Relaxed structures from a DFT study of the reaction AsH2C(CH3)3(g) + Cl* → AsHC(CH3)3* + HCl(g) (exchange with a surface group; the molecule's H atom bonds to the surface group's Cl atom, and the rest of the molecule stays on the surface) at a surface Ga atom on otherwise clean GaAs(111)A-2×2

They can include metastable forms and reference structures, such as a clean host or a free molecule. Learned potentials proposed many of the starting structures, and made any amorphous part.

A slab (As48ClGa45H10), relaxed in r2SCAN+rVV10 with the first 33 atoms held:
104
Lattice="13.834 0 0 6.917 11.9806 0 0 0 30" pbc="T T F"
H 6.917 0 6
H 3.458 1.997 6
H 10.375 1.997 6
H 13.834 3.994 6
H 3.459 5.99 6
H 10.376 5.99 6
H 6.917 7.987 6
H 10.376 9.984 6
H 17.293 9.984 6
As 0 0 7.53
As 6.917 0 7.53
As 3.458 1.997 7.53
As 10.375 1.997 7.53
As 6.917 3.994 7.53
As 13.834 3.994 7.53
As 3.459 5.99 7.53
As 10.376 5.99 7.53
As 6.917 7.987 7.53
As 13.834 7.987 7.53
As 10.376 9.984 7.53
As 17.293 9.984 7.53
Ga 2.306 0 8.345
Ga 9.223 0 8.345
Ga 5.764 1.997 8.345
Ga 12.681 1.997 8.345
Ga 2.306 3.994 8.345
Ga 9.223 3.994 8.345
Ga 5.764 5.99 8.345
Ga 12.681 5.99 8.345
Ga 9.223 7.987 8.345
Ga 16.14 7.987 8.345
Ga 5.764 9.984 8.345
Ga 12.681 9.984 8.345
As 9.222 0 10.766
As 5.73 1.951 10.791
As 12.654 2.044 10.795
As 2.305 3.994 10.767
As 9.278 3.995 10.796
As 5.74 6.034 10.796
As 12.656 5.951 10.791
As 9.224 7.986 10.768
As 16.194 7.988 10.795
As 5.74 9.931 10.792
As 12.653 10.03 10.795
As 9.276 11.979 10.796
Ga 1.144 1.979 11.563
Ga 8.052 2.014 11.552
Ga 4.628 3.995 11.571
Ga 8.062 5.974 11.572
Ga 14.977 6.007 11.564
Ga 11.546 7.988 11.574
Ga 8.061 9.998 11.568
Ga 14.976 9.967 11.565
Ga 18.469 11.973 11.551
Ga 11.534 4.003 11.714
Ga 4.613 7.983 11.721
Ga 11.528 11.979 11.722
As 1.165 2.011 14.018
As 8.05 1.984 14.003
As 4.605 3.993 14.023
As 8.087 6.003 14.026
As 14.995 5.981 14.017
As 11.503 7.969 14.023
As 8.079 9.964 14.024
As 14.987 9.996 14.019
As 18.438 11.961 14.005
As 11.536 4.013 14.131
As 4.613 7.98 14.139
As 11.524 11.977 14.139
Ga 0.007 -0.001 14.791
Ga 10.358 1.98 14.784
Ga 6.927 4.005 14.82
Ga 13.823 7.985 14.796
Ga 3.452 2.018 14.928
Ga 13.864 3.995 14.924
Ga 3.446 5.965 14.929
Ga 6.942 7.979 14.935
Ga 10.37 9.954 14.928
Ga 17.275 9.993 14.915
Ga 13.851 11.979 14.93
Ga 10.355 6 14.98
As 10.41 2.141 17.237
As 6.88 3.999 17.289
As 13.821 7.984 17.294
As 6.95 11.921 17.302
As 7.184 0.023 17.415
As 3.29 2.259 17.414
As 14.183 4.046 17.41
As 17.136 5.757 17.417
As 10.231 6.275 17.424
As 7.214 7.97 17.424
Ga 16.289 7.991 17.446
As 10.24 9.727 17.417
Ga 12.602 10.134 17.45
As 17.148 10.226 17.403
Ga 9.442 11.977 17.446
Ga 5.652 1.868 17.477
Ga 12.798 2.113 17.492
Ga 12.565 5.827 17.481
Ga 5.663 6.136 17.466
Ga 5.663 9.785 17.454
H 9.912 0.842 17.816
Ga 9.237 4.154 18.063
Cl 9.179 3.901 20.241

A slab (As49C4ClGa45H21), relaxed in r2SCAN+rVV10 with the first 33 atoms held:
120
Lattice="13.834 0 0 6.917 11.9806 0 0 0 30" pbc="T T F"
H 6.917 0 6
H 3.458 1.997 6
H 10.375 1.997 6
H 13.834 3.994 6
H 3.459 5.99 6
H 10.376 5.99 6
H 6.917 7.987 6
H 10.376 9.984 6
H 17.293 9.984 6
As 0 0 7.53
As 6.917 0 7.53
As 3.458 1.997 7.53
As 10.375 1.997 7.53
As 6.917 3.994 7.53
As 13.834 3.994 7.53
As 3.459 5.99 7.53
As 10.376 5.99 7.53
As 6.917 7.987 7.53
As 13.834 7.987 7.53
As 10.376 9.984 7.53
As 17.293 9.984 7.53
Ga 2.306 0 8.345
Ga 9.223 0 8.345
Ga 5.764 1.997 8.345
Ga 12.681 1.997 8.345
Ga 2.306 3.994 8.345
Ga 9.223 3.994 8.345
Ga 5.764 5.99 8.345
Ga 12.681 5.99 8.345
Ga 9.223 7.987 8.345
Ga 16.14 7.987 8.345
Ga 5.764 9.984 8.345
Ga 12.681 9.984 8.345
As 2.36 0 10.796
As 9.22 0 10.766
As 5.73 1.951 10.792
As 12.652 2.046 10.793
As 2.306 3.993 10.767
As 9.277 3.995 10.796
As 5.74 6.034 10.797
As 12.655 5.951 10.792
As 9.223 7.988 10.767
As 16.196 7.987 10.794
As 5.74 9.933 10.793
As 12.652 10.031 10.795
Ga 8.052 2.014 11.555
Ga 14.974 1.98 11.56
Ga 4.628 3.994 11.575
Ga 8.063 5.976 11.571
Ga 14.978 6.006 11.561
Ga 11.546 7.99 11.572
Ga 8.063 10 11.567
Ga 14.976 9.965 11.562
Ga 18.467 11.976 11.551
Ga 4.611 -0.001 11.727
Ga 11.533 4.003 11.716
Ga 4.614 7.983 11.721
As 1.169 2.011 14.012
As 8.046 1.978 14.005
As 4.604 3.987 14.027
As 8.085 6.001 14.023
As 14.995 5.98 14.015
As 11.504 7.973 14.024
As 8.081 9.967 14.025
As 14.985 10 14.013
As 18.436 11.965 14.006
As 11.536 4.015 14.134
As 4.613 7.982 14.14
As 11.524 11.979 14.143
Ga 0.007 0.005 14.784
Ga 10.353 1.984 14.785
Ga 6.927 3.999 14.817
Ga 13.827 7.988 14.789
Ga 3.451 2.013 14.939
Ga 13.868 3.991 14.917
Ga 3.447 5.962 14.923
Ga 6.945 7.98 14.928
Ga 10.372 9.958 14.932
Ga 17.27 9.996 14.908
Ga 13.845 11.975 14.942
Ga 10.354 6.006 14.976
As 10.41 2.153 17.245
As 6.88 4.008 17.268
As 13.823 7.988 17.289
As 6.951 11.927 17.298
Ga 2.528 0.008 17.445
As 7.189 0.025 17.402
As 3.287 2.26 17.395
As 14.189 4.05 17.408
As 17.149 5.771 17.415
As 10.238 6.289 17.424
As 7.223 7.986 17.422
Ga 16.289 7.999 17.437
As 10.247 9.738 17.426
Ga 5.663 9.793 17.442
Ga 12.612 10.147 17.449
As 17.149 10.234 17.399
Ga 12.802 2.12 17.488
Ga 12.572 5.832 17.469
Ga 5.682 6.15 17.454
Ga 5.659 1.888 17.742
H 9.901 0.857 17.824
Ga 9.223 4.175 18.035
H 4.964 4.85 19.92
As 5.819 1.952 20.315
Cl 9.165 3.936 20.251
H 3.117 3.253 20.406
H 6.481 4.844 20.849
H 7.217 1.842 20.857
C 5.399 4.713 20.914
H 5.244 0.71 20.954
C 3.498 3.161 21.426
C 5.011 3.351 21.484
H 4.995 5.498 21.562
H 3.192 2.19 21.824
H 3.018 3.937 22.031
C 5.544 3.178 22.9
H 6.625 3.322 22.941
H 5.308 2.192 23.305
H 5.079 3.926 23.55

A slab (As49C4ClGa45H21), relaxed in r2SCAN+rVV10 with the first 33 atoms held:
120
Lattice="13.834 0 0 6.917 11.9806 0 0 0 30" pbc="T T F"
H 6.917 0 6
H 3.458 1.997 6
H 10.375 1.997 6
H 13.834 3.994 6
H 3.459 5.99 6
H 10.376 5.99 6
H 6.917 7.987 6
H 10.376 9.984 6
H 17.293 9.984 6
As 0 0 7.53
As 6.917 0 7.53
As 3.458 1.997 7.53
As 10.375 1.997 7.53
As 6.917 3.994 7.53
As 13.834 3.994 7.53
As 3.459 5.99 7.53
As 10.376 5.99 7.53
As 6.917 7.987 7.53
As 13.834 7.987 7.53
As 10.376 9.984 7.53
As 17.293 9.984 7.53
Ga 2.306 0 8.345
Ga 9.223 0 8.345
Ga 5.764 1.997 8.345
Ga 12.681 1.997 8.345
Ga 2.306 3.994 8.345
Ga 9.223 3.994 8.345
Ga 5.764 5.99 8.345
Ga 12.681 5.99 8.345
Ga 9.223 7.987 8.345
Ga 16.14 7.987 8.345
Ga 5.764 9.984 8.345
Ga 12.681 9.984 8.345
As 2.361 0.002 10.792
As 9.221 0 10.766
As 5.729 1.953 10.793
As 12.654 2.045 10.797
As 9.277 3.994 10.795
As 16.14 3.996 10.767
As 5.739 6.035 10.797
As 12.655 5.95 10.791
As 9.222 7.987 10.767
As 16.193 7.987 10.794
As 5.74 9.929 10.791
As 12.651 10.028 10.797
Ga 18.469 11.971 11.549
Ga 1.145 1.981 11.562
Ga 8.052 2.014 11.552
Ga 4.628 3.996 11.577
Ga 8.063 5.973 11.573
Ga 14.976 6.008 11.566
Ga 11.543 7.986 11.574
Ga 8.064 10.003 11.561
Ga 14.975 9.966 11.564
Ga 4.612 -0.001 11.723
Ga 11.533 4.004 11.716
Ga 4.609 7.983 11.723
As 1.166 2.013 14.019
As 8.047 1.989 14.001
As 4.602 4 14.031
As 8.081 6.007 14.025
As 15.004 5.981 14.017
As 11.5 7.966 14.028
As 8.078 9.964 14.011
As 14.985 9.994 14.019
As 18.438 11.958 14.003
As 11.533 4.016 14.135
As 18.439 7.979 14.139
As 11.523 11.978 14.142
Ga 10.358 1.978 14.773
Ga 6.924 4.01 14.821
Ga 13.823 7.979 14.792
Ga 6.929 11.978 14.781
Ga 3.454 2.022 14.929
Ga 13.866 4 14.917
Ga 6.93 7.984 14.92
Ga 10.365 9.953 14.922
Ga 17.272 9.992 14.917
Ga 13.852 11.979 14.924
Ga 3.45 5.971 14.957
Ga 10.345 6 14.988
As 10.427 2.114 17.229
As 6.885 3.99 17.275
As 13.824 7.977 17.293
As 6.957 11.917 17.295
As 7.194 0.014 17.412
As 3.302 2.247 17.422
As 14.195 4.047 17.406
As 17.154 5.756 17.42
As 10.226 6.248 17.446
As 7.222 7.985 17.368
Ga 16.293 7.973 17.447
As 10.246 9.717 17.415
Ga 5.667 9.781 17.428
Ga 12.607 10.13 17.44
As 17.149 10.213 17.412
Ga 9.448 11.966 17.44
Ga 5.666 1.859 17.477
Ga 12.815 2.112 17.479
Ga 12.569 5.821 17.48
Ga 5.697 6.128 17.746
H 9.935 0.81 17.803
Ga 9.232 4.109 18.036
H 8.32 7.718 20.061
Cl 9.16 3.828 20.247
H 6.111 8.952 20.284
As 5.837 5.961 20.353
H 6.342 4.658 20.911
H 4.475 5.951 21.004
C 8.219 7.38 21.095
H 8.733 6.423 21.191
C 6.047 8.621 21.324
C 6.759 7.287 21.526
H 4.993 8.576 21.611
H 8.727 8.108 21.736
H 6.531 9.384 21.942
C 6.646 6.817 22.971
H 7.151 5.861 23.12
H 5.607 6.716 23.29
H 7.126 7.554 23.624

A slab (As49C4ClGa45H21), relaxed in r2SCAN+rVV10 with the first 33 atoms held:
120
Lattice="13.834 0 0 6.917 11.9806 0 0 0 30" pbc="T T F"
H 6.917 0 6
H 3.458 1.997 6
H 10.375 1.997 6
H 13.834 3.994 6
H 3.459 5.99 6
H 10.376 5.99 6
H 6.917 7.987 6
H 10.376 9.984 6
H 17.293 9.984 6
As 0 0 7.53
As 6.917 0 7.53
As 3.458 1.997 7.53
As 10.375 1.997 7.53
As 6.917 3.994 7.53
As 13.834 3.994 7.53
As 3.459 5.99 7.53
As 10.376 5.99 7.53
As 6.917 7.987 7.53
As 13.834 7.987 7.53
As 10.376 9.984 7.53
As 17.293 9.984 7.53
Ga 2.306 0 8.345
Ga 9.223 0 8.345
Ga 5.764 1.997 8.345
Ga 12.681 1.997 8.345
Ga 2.306 3.994 8.345
Ga 9.223 3.994 8.345
Ga 5.764 5.99 8.345
Ga 12.681 5.99 8.345
Ga 9.223 7.987 8.345
Ga 16.14 7.987 8.345
Ga 5.764 9.984 8.345
Ga 12.681 9.984 8.345
As 2.36 0.001 10.794
As 9.222 0 10.766
As 5.729 1.952 10.792
As 12.655 2.045 10.795
As 2.307 3.996 10.768
As 9.276 3.996 10.796
As 5.739 6.034 10.798
As 12.655 5.951 10.789
As 9.222 7.986 10.768
As 16.195 7.988 10.795
As 5.741 9.929 10.791
As 12.652 10.029 10.796
Ga 18.47 11.972 11.547
Ga 1.146 1.981 11.561
Ga 8.052 2.014 11.551
Ga 4.629 3.995 11.579
Ga 8.061 5.974 11.577
Ga 14.975 6.008 11.561
Ga 11.544 7.987 11.572
Ga 8.063 10.001 11.564
Ga 14.976 9.966 11.562
Ga 4.612 0 11.722
Ga 11.533 4.004 11.714
Ga 4.612 7.983 11.726
As 1.168 2.013 14.018
As 8.046 1.989 14.001
As 4.605 4.001 14.033
As 8.081 6.007 14.031
As 15.001 5.981 14.011
As 11.501 7.968 14.024
As 8.077 9.96 14.017
As 14.987 9.994 14.016
As 18.44 11.96 14
As 11.535 4.016 14.132
As 4.612 7.98 14.143
As 11.524 11.979 14.141
Ga 10.358 1.978 14.77
Ga 6.926 4.009 14.829
Ga 13.823 7.98 14.788
Ga 6.929 11.978 14.781
Ga 3.456 2.023 14.93
Ga 13.867 3.999 14.916
Ga 17.279 5.973 14.947
Ga 6.935 7.982 14.944
Ga 10.365 9.954 14.921
Ga 17.275 9.994 14.912
Ga 13.853 11.977 14.923
Ga 10.349 6.001 14.981
As 10.424 2.118 17.224
As 6.89 3.985 17.289
As 13.82 7.977 17.289
As 6.956 11.916 17.296
As 7.193 0.007 17.411
As 3.305 2.247 17.424
As 14.193 4.042 17.405
As 17.139 5.758 17.405
As 10.232 6.256 17.434
As 7.22 7.975 17.404
Ga 16.287 7.978 17.433
As 10.243 9.717 17.414
Ga 5.669 9.778 17.436
Ga 12.603 10.127 17.437
As 17.15 10.217 17.404
Ga 9.447 11.967 17.441
Ga 5.669 1.853 17.479
Ga 12.811 2.109 17.478
Ga 12.57 5.818 17.475
Ga 5.68 6.119 17.741
H 9.926 0.818 17.802
Ga 9.245 4.12 18.041
H 17.964 8.371 20.038
Cl 9.254 3.86 20.25
As 5.769 5.854 20.315
H 6.629 8.72 20.386
H 4.826 4.797 20.83
H 7.047 5.324 20.912
H 17.051 7.285 21.099
C 17.88 7.995 21.062
C 6.507 8.365 21.412
C 5.356 7.37 21.536
H 7.456 7.929 21.731
H 17.625 8.843 21.704
H 6.303 9.233 22.047
C 5.232 6.857 22.965
H 4.415 6.141 23.069
H 6.153 6.381 23.305
H 5.024 7.7 23.633

A slab (As49C4Ga45H20), relaxed in r2SCAN+rVV10 with the first 33 atoms held:
118
Lattice="13.834 0 0 6.917 11.9806 0 0 0 30" pbc="T T F"
H 6.917 0 6
H 3.458 1.997 6
H 10.375 1.997 6
H 13.834 3.994 6
H 3.459 5.99 6
H 10.376 5.99 6
H 6.917 7.987 6
H 10.376 9.984 6
H 17.293 9.984 6
As 0 0 7.53
As 6.917 0 7.53
As 3.458 1.997 7.53
As 10.375 1.997 7.53
As 6.917 3.994 7.53
As 13.834 3.994 7.53
As 3.459 5.99 7.53
As 10.376 5.99 7.53
As 6.917 7.987 7.53
As 13.834 7.987 7.53
As 10.376 9.984 7.53
As 17.293 9.984 7.53
Ga 2.306 0 8.345
Ga 9.223 0 8.345
Ga 5.764 1.997 8.345
Ga 12.681 1.997 8.345
Ga 2.306 3.994 8.345
Ga 9.223 3.994 8.345
Ga 5.764 5.99 8.345
Ga 12.681 5.99 8.345
Ga 9.223 7.987 8.345
Ga 16.14 7.987 8.345
Ga 5.764 9.984 8.345
Ga 12.681 9.984 8.345
As 2.36 0.002 10.792
As 5.733 1.958 10.794
As 12.649 2.04 10.799
As 9.28 3.998 10.793
As 16.121 3.994 10.759
As 12.664 5.948 10.803
As 5.737 6.041 10.794
As 9.228 7.999 10.761
As 16.197 7.982 10.799
As 19.566 9.937 10.806
As 12.657 10.031 10.794
As 16.146 11.965 10.759
Ga 8.072 1.997 11.524
Ga 4.603 4.004 11.544
Ga 11.544 0.001 11.586
Ga 14.973 1.976 11.564
Ga 8.068 5.988 11.552
Ga 14.987 6.007 11.594
Ga 11.551 7.989 11.568
Ga 8.059 10.007 11.567
Ga 14.978 9.958 11.567
Ga 4.613 0.002 11.716
Ga 11.534 3.998 11.721
Ga 4.609 7.982 11.74
As 1.158 2.004 14.021
As 8.072 1.956 13.964
As 4.558 4.008 13.985
As 8.086 6.024 13.993
As 11.512 7.978 14.018
As 8.073 9.964 14.018
As 14.993 9.983 14.023
As 11.498 0.006 14.057
As 11.54 4.011 14.145
As 15.036 5.974 14.059
As 11.524 11.976 14.134
As 4.608 7.975 14.164
Ga 6.907 3.989 14.613
Ga 13.832 7.97 14.801
Ga 6.917 11.974 14.797
Ga 3.45 2.019 14.914
Ga 10.338 2.019 14.875
Ga 13.873 3.993 14.929
Ga 10.357 6.006 14.946
Ga 6.931 7.983 14.945
Ga 10.362 9.955 14.921
Ga 17.274 9.99 14.942
Ga 13.854 11.968 14.911
Ga 3.488 5.966 15.048
As 6.815 3.912 17.005
As 13.841 7.955 17.301
As 6.922 11.913 17.31
Ga 5.637 1.803 17.403
As 3.288 2.241 17.406
As 10.354 2.219 17.393
As 14.188 4.024 17.419
As 10.245 6.299 17.393
As 7.244 7.981 17.391
As 10.234 9.716 17.413
Ga 12.604 10.1 17.438
As 17.15 10.208 17.434
Ga 9.418 11.966 17.437
As 14.104 11.966 17.4
Ga 12.77 2.113 17.521
As 3.404 5.747 17.548
Ga 12.578 5.809 17.46
Ga 16.327 7.952 17.509
Ga 5.663 9.75 17.458
H 9.858 0.881 17.889
Ga 5.838 6.028 17.855
Ga 9.016 4.286 17.996
As 7.453 5.175 19.832
H 8.51 7.948 20.282
H 6.828 3.954 20.48
H 9.882 6.877 20.555
C 8.979 7.285 21.013
H 6.268 7.452 21.424
C 8.033 6.181 21.473
H 9.281 7.889 21.876
H 9.616 4.775 21.97
C 6.78 6.774 22.109
C 8.736 5.228 22.43
H 6.074 5.998 22.413
H 8.074 4.427 22.763
H 7.058 7.343 23.004
H 9.069 5.78 23.317
